Calculated properties

Q: What does PBEsol+DMFT at 600 K with a fixed double counting give for Ni2TiS4 (nickel titanium sulfide) in C2/m, no. 12 (double counting: fixed, kelvin: 600)?
A: The magnetic-ion contribution to the states at the poorer edge of the DMFT gap (0 if there is no gap or a wide band sets it) is 0.0 %.